Calculated properties

Calculations on a free-standing wire, 0.93 nm across and running along [110], of cubic CoAl (space group Pm-3m) (24 atoms/cell, cell formula Al12Co12, 300 K, I ∥ wire axis, site-projected within atomic spheres) with GGA-PBEsol yield a share of the ballistic conductance (on the undercoordinated atoms) of 91.0 %.
With RPBE, we obtain for an Al interstitial (Al_i) in trigonal Cu2Al3 (space group P-3m1) (remark: not checked against measurements) an effective formation energy (stoichiometric crystal at 300 °C) of 1.16 eV.
Calculations on the reaction RhCl2* → RhCl* + Cl* on Rh(211) with harmonic transition-state theory on RPBE//rev-vdW-DF2 yield a log10 of the forward rate constant in s⁻¹ (200 °C) of 11.3, a log10 of the forward rate constant in s⁻¹ (300 °C) of 11.5, a log10 of the forward rate constant in s⁻¹ (400 °C) of 11.6 and a log10 of the backward rate constant in s⁻¹ (300 °C, per site at unit coverages) of 7.1.
With ωB97M-V//r2SCAN+rVV10, we obtain for the ligand transfer F* + Hhfac → hfac* + HF, which hands hfac to a top Zr atom (originally bonded to 5 F and 3 O) on surface-fluorinated monoclinic ZrO2(-111) (F coverage: 18.0 atoms/nm²) (lateral cell area of 1.33 nm²) (remark: r2SCAN+rVV10 missed its lab check on barriers; a lower path may exist; the starting site has a lower form; the surface is metastable, as it has a lower form) an activation barrier (from the adsorbed state) of 1.12 eV, a transition-state energy (relative to the separated reactants) of 0.36 eV and a reverse barrier (from the adsorbed products) of 0.07 eV.
With HSE06 ΔSCF on r2SCAN+rVV10 geometries, we obtain for a surface Si atom (bonded to 3 O, and to Cl of the adsorbate; 1.5 Å below the adsorbate-free surface's top heavy atom) beside reacted HfCl4 (split into Cl3Hf (on O) and Cl (on Si)) on dehydrated amorphous SiO2 with strained, exposed Si sites and 1.4 free OH/nm² (surface coverage 0.69 nm⁻²) (remark: its lab check passed, but had no case like this; one small patch, and a learned potential made the glass; the surface is metastable, as it has a lower form; other products may be lower) a core-level Si 2p3/2 binding energy (from the vacuum level of the adsorbate-free surface, calibrated to one measured line) of 109.23 eV and a core-level Si 2p3/2 binding-energy shift (relative to the substrate's own line) of 0.38 eV.
Calculations on an F atom (bonded to Si of the surface; one of 2 alike) of reacted XeF2 (split into Xe (with no bond to the surface) and 2 × F (on Si)) on (111)-oriented CoSi2 with a bare surface ending in the atomic planes Si, Co, Si (surface coverage 0.91 nm⁻²) with r2SCAN ΔSCF on r2SCAN+rVV10 geometries (remark: not checked against measurements; other products may be lower) yield a core-level F 1s binding-energy shift (relative to F bonded to Xe in gaseous XeF2, after adding the adsorbate-free surface's work function) of -1.44 eV, an initial-state part of the F 1s shift (relative to F bonded to Xe in gaseous XeF2, after adding the adsorbate-free surface's work function) of 0.49 eV and a final-state (screening) part of the F 1s shift (relative to F bonded to Xe in gaseous XeF2, after adding the adsorbate-free surface's work function) of -1.93 eV.
With harmonic transition-state theory on r2SCAN+rVV10//rev-vdW-DF2, we obtain for the reaction IrF4* → IrF3* + F* on Ir(111) (remark: the same calculation in rev-vdW-DF2 missed its lab check on barriers) a log10 of the forward rate constant in s⁻¹ (200 °C) of 9.5, a log10 of the forward rate constant in s⁻¹ (300 °C) of 10.0, a log10 of the forward rate constant in s⁻¹ (400 °C) of 10.4 and a log10 of the backward rate constant in s⁻¹ (300 °C, per site at unit coverages) of 4.8.
With BEEF-vdW on rescaled rev-vdW-DF2 geometries, we obtain for subsurface interstitial O under the Al-terminated θ-CuAl2(001) surface (the most weakly bound atom of an adsorbed layer of 9.6 O atoms/nm² (7 per cell), with the others left on the surface, most stable site up to 2.15 Å deep) (remark: the same calculation in rev-vdW-DF2 missed its lab check on pure metals; the layer reconstructs the surface, and other reconstructions may be lower; a host atom moved far off its site) an energy relative to O on the surface of -0.17 eV.
With DD-PBE0, we obtain for the molecular O2 interstitial defect in amorphous InZnO (In/Zn = 2/1) (site: beside a void, form at q = 0: triplet O2, metal bonds: none on either O) (remark: a learned potential made the glass; not checked against measurements, and a related check on crystals missed; one site in one model) a transition level below conduction band (0/-2) of 0.79 eV, a transition level below conduction band (0/-1) of 1.09 eV and a transition level below conduction band (-1/-2) of 0.49 eV.
Calculations on an O atom (neighbours Ga at 1.82 Å (which has 4 O), Zn at 1.98 Å (5 O), In at 2.08 Å (5 O)) in reduced-density amorphous InGaZnO4 (ρ = 5.24 g cm⁻³) (quenched sample no. 7, free of defects) with HSE06 ΔSCF on r2SCAN geometries (remark: not checked against measurements; a learned potential made the glass) yield a core-level O 1s binding-energy shift (relative to its element's mean in the defect-free film) of -0.42 eV.
Calculations on the reaction MoCl5 → MoCl4* + Cl* at a full inhibitor layer of acetic acid (bound by AcOH + OH* → C2H3O2* + H2O; 6.7 per nm²), less one molecule per cell, on amorphous HfO2 with 6.7 OH/nm² (lateral cell area: 1.19 nm²) with rev-vdW-DF2//r2SCAN+rVV10 (remark: not checked against measurements; one patch of a glass that a learned potential made; other bonds change too) yield a reaction energy (from the separated reactants to the adsorbed products) of 0.61 eV.
Calculations on a Zn atom (bonded to 4 O; 3.23 Å from the defect) at an O vacancy holding one H (charge +1; as H on metal; the missing O was bonded to 2 In and 2 Ga; nearest metals Ga at 1.8 Å, Ga at 2.1 Å, In at 2.5 Å, In at 2.5 Å and Zn at 3.2 Å) in amorphous In-Ga-Zn oxide (In:Ga:Zn = 4:2:3) with r2SCAN meta-GGA (remark: not checked against measurements; a learned potential made the glass; without the cell's charged background, about 0.2 eV higher per unit of positive charge; with the core hole its sign may differ) yield an initial-state Zn 1s binding-energy shift (relative to its element's mean in the defect-free film) of 0.31 eV and an initial-state Zn 1s binding-energy shift (relative to the same atom without the defect) of 0.36 eV.
With r2SCAN meta-GGA, we obtain for an O atom (bonded to 1 In and 3 Ga at 1.91 to 2.33 Å) in amorphous In-Ga mixed oxide with a molar In-to-Ga ratio of 1:5 (quenched sample no. 1, free of defects) (remark: such values missed their lab check; a learned potential made the glass) a quadrupole coupling C_Q of ¹⁷O of -1.99 MHz and a field-gradient asymmetry η of 0.32.
Calculations on the reaction Al(C2H5)3F* + TaF4* → Al(C2H5)2F* + Ta(C2H5)F4* on Al-terminated Al3Ta(110) with optB88-vdW//rev-vdW-DF2 (remark: this method puts whole depositions too far uphill) yield a reaction energy (each species adsorbed separately) of -0.23 eV.
Calculations on As on O's site in Si2ON2 (space group Cmc21) with DD-RSH-CAM (remark: the host's gap may be too wide; this method missed its lab check) yield a transition level above valence band (0/-1) of 4.23 eV and a transition level below conduction band (0/-1) of 3.87 eV.
Calculations on a layer of adsorbed CN on aluminum-terminated RuAl (100) (simulation cell of 1.07 nm² in the surface plane) with rev-vdW-DF2 (remark: the surface itself rearranges) yield a work function (9.3 per nm²) of 6.80 eV and a mean Bader charge per adsorbate (9.3 per nm²) of -1.07 e.